[DFT (PBE)] SnSiGe (space group Pmna), 2 + 2 superlattice: average distance d_avg from Ge to the 4 nearest atoms = 2.546 Å
[r²SCAN+D3(BJ)] SiGeS4 (space group Pccm), 1 + 1 superlattice: average distance d_avg from Ge to the 4 nearest atoms = 2.215 Å